At the GGA-PBEsol level, a Bi substitutional on In (Bi_In) in bixbyite indium oxide in Ia-3 (In position of site symmetry C2, defect charge +2) shows an on-site IFC of Bi (softest axis) of 24.4 eV/Å², an on-site force constant of Bi along the intermediate principal axis of 27.3 eV/Å² and an on-site spring constant k_max of bismuth in the direction of greatest stiffness of 30.3 eV/Å².